BH adsorbed on Mo(110) precovered with 10.7 F per nm² (1.12 nm² cell) was studied in rev-vdW-DF2 (remark: the layer rearranges into a higher form than its reference, and a lower one may exist; the layer has a lower arrangement that the search missed), where its minimum bond length from adsorbed-species boron to surface molybdenum equals 2.17 Å and its intra-adsorbate B–H bond length equals 1.21 Å.

BCl3 adsorbed on the clean β-Mo2N(001) surface (molecular adsorbate, areal density 0.69 nm⁻²) was studied in vdW-DF2 (remark: the surface is metastable, as it has a lower form; at best metastable, as a reacted form is lower in r2SCAN+rVV10), where its min. d(B–Mo), adsorbate B to surface Mo equals 2.30 Å.